{"formula": "near-interface Zr_Al in an a-ZrO2/a-Al2O3 stack", "case": "within a-Al2O3, 1.0 Å beyond interface 1, first shell of 5 O", "xc": "TASK", "remark": "one site in one model; a metastable level in HSE06; the same calculation in HSE06 missed its lab check", "defect level (+1/0) above EV of a-ZrO2 [eV]": 4.29}
{"formula": "interstitial O near the a-ZrO2/a-SiO2 interface", "case": "d = 0.6 Å from interface 1 into a-ZrO2, bonding: 2 O (q = +2), 2 Si + 1 Zr (q = -2)", "xc": "TASK", "remark": "one site in one model; a metastable level in HSE06; includes a wider rearrangement of the stack; the defect moves or rebonds away from this site; not converged with the cell's size; an unsure charge correction; its depth differs with its charge; the same calculation in HSE06 missed its lab check", "defect level (-1/-2) above EV of a-ZrO2 [eV]": 0.20}